[BEEF-vdW] orthorhombic La3SiC2O9F3 [Amm2, #38] (remark: doubtful: it includes the strain energy of another functional's geometry): ΔE_mix vs. P-62m LaCO3F and P-62m LaSiO3F = 11.66 meV per atom
[DD-r²SCANH] monoclinic Al2B5N7 [Cm, #8]: calculated largest energy gap near the Fermi level = 3.994 eV, calculated HOMO-LUMO gap = 3.994 eV
[PBEsol] monoclinic SnPb2STe2 [Cm, #8]: a-axis lattice constant = 7.602 angstrom, unit-cell parameter b = 4.389 angstrom, length of lattice vector c = 10.73 angstrom, density ρ = 7.607 g/cm^3, average nearest-neighbor distance = 3.058 angstrom, mean interatomic distance between tellurium and its 6 nearest neighbouring atoms = 3.183 angstrom
[r2SCAN] BaY2Ag3 [P4/mmm]: calculated bandgap = 0.00 eV
[HSE06] LiC2HO2 [P-1], (010) surface, 9.4 Å film: calculated minimum direct energy gap = 4.819 eV
[r2SCAN] Cd2SnGeAs4 [I-42m], (100) surface, 8.8 Å film: average nearest-neighbor distance = 2.549 angstrom, height difference between the highest and lowest nuclei in the film = 8.942 angstrom, min. internuclear distance = 2.482 angstrom
[r2SCAN] rhombohedral TiNiO3 [R3c, #161], Cu_Ni, 1-in-8 replacement (remark: not the ground state; doubtful): substitutional energy = 1.49 eV
[LDA] CsSnS3 [P-1], (110) surface, 14.4 Å film (remark: doubtful: it includes the strain energy of another functional's geometry): specific surface energy = 0.22 J/m²
[HSE06] Bi6MoO12 [R-3], S substituting for O (next to 2 Bi), 8.33% S: calculated largest energy gap near the Fermi level = 2.717 eV, calculated HOMO-LUMO gap = 2.717 eV
[r2SCAN] cubic Zn2HfMg [Fm-3m, #225]: formation enthalpy = -0.15 eV/atom
[MACE-MPA-0 (machine-learned potential)] tetragonal Al2PtPd5 [I4/mmm, #139]: bulk elastic modulus = 159 GPa
[PBEsol] hexagonal Ga3NiRu2Zr3 (10-10) [P-62m, #189], 6.1-Å-thick slab: electron work function = 3.76 eV
[r²SCAN+SOC] Ba3SrBi2S [Immm]: hole effective mass (harmonic mean over directions) = 0.208 mₑ
[HSE06] trigonal CrTl2NaCl6 (11-20) [P-3m1, #164], 10.3-Å-thick slab: highest spin moment of any atom = 2.883 Bohr magnetons
[LDA] orthorhombic AlCsH2 [Cmcm, #63]: calculated bandgap = 0.78 eV
[PBEsol] tetragonal ZnPt2LaSi (100) [P4/nmm, #129], 4.2-Å-thick slab: near-Fermi-level density of states (DOS, window half-width ≈ 0.2 eV) = 0.591 states/eV per atom
[MS-B86bl] orthorhombic Al3CuCoRh (010) [Amm2, #38], 8.3-Å-thick slab: calculated bandgap = 0.00 eV
[HSE06] tetragonal AuPd2 [I4/mmm, #139]: near-Fermi-level density of states (DOS, window half-width ≈ 0.4 eV) = 0.739 states/eV per atom
[HSE06+D3] Zr2TiS3Se3 [R3]: V/N = 23.3 Å3/atom
[r²SCAN+rVV10] Lu2MoO6 [I-42m], (101) surface, 15.4 Å film: E_vac − E_VBM = 6.59 eV
[r2SCAN] tetragonal AgAu2Y3 [P4/mmm, #123], neutral v_Au, pure-element reservoirs, 24-atom supercell: ΔEf = 2.29 eV
[HSE06] tetragonal ZnCd2Mg3Te6 [P-4m2, #115], neutral v_Cd, 48 atoms per supercell (remark: doubtful): calculated largest energy gap near the Fermi level = 2.162 eV, net spin magnetization integrated over the cell = 0.000 Bohr magnetons, highest spin moment of any atom = 0.001 Bohr magnetons
[r2SCAN] CoPt3Cu3 [R3m], (11-20) surface, 4.0 Å film: specific surface energy = 1.98 J/m²
[PBEsol] tetragonal Al3Cu2Ni [P4/mmm, #123]: V/N = 12.5 Å3/atom
[SevenNet-l3i5 (machine-learned potential)] cubic AlNiCoTa (110) [F-43m, #216], 6.3-Å-thick slab: specific surface energy = 1.68 J/m²
[HSE06] monoclinic ordered Zn2.5Cd0.5BeS2Te2 [Cm, #8]: formation enthalpy = -0.70 eV/atom
[HSE06] cubic Cu3Pt [Pm-3m, #221], Cr_Pt, 1-in-8 replacement: substitutional energy = 0.98 eV
[rMS-RPBEl] orthorhombic TiZrN (010) [Pmmn, #59], 10.3-Å-thick slab: electron work function = 2.91 eV
[PBEsol] monoclinic Ga3BNP3 [Cm, #8]: calculated bandgap = 0.53 eV
[LDA] trigonal Sn2Ag5Pd (11-20) [P3m1, #156], 6.1-Å-thick slab: near-Fermi-level density of states (DOS, window half-width ≈ 0.2 eV) = 0.317 states/eV per atom
[PBEsol] tetragonal AuVNb2 (110) [P4/mmm, #123], 6.8-Å-thick slab: electron work function = 4.49 eV
[PBEsol] tetragonal InRh2U2 (100) [P4/mbm, #127], 7.5-Å-thick slab: net magnetic moment μ = 0.83 μB per atom